First-principles data

Q: What does DD-PBE0 on HSE06 geometries give for sulfur incorporated on the nitrogen sublattice in wurtzite aluminum nitride (charge 0, spin 1/2, about Cs symmetry, nucleus: Al with 4 N at 1.86 to 1.90 Å, 4.99 Å from the atom with the most spin, mean of 2 alike) (remark: the isotropic part lacks core polarization)?
A: The ²⁷Al Fermi contact coupling A_iso is 39.2 MHz and the ²⁷Al anisotropic hyperfine constant b (A∥ = a + 2b) is 1.49 MHz.

Task: estimate the HSE06 result for chromium incorporated on the aluminum sublattice in α-alumina (R-3c) (charge -1, spin 2, about C1 symmetry, nucleus: Al with 6 O at 1.81 to 1.99 Å, 3.2 Å from the atom with the most spin) (remark: the isotropic part lacks core polarization).
Answer: ²⁷Al Fermi contact coupling A_iso 2.87 MHz and ²⁷Al anisotropic hyperfine constant b (A∥ = a + 2b) 0.64 MHz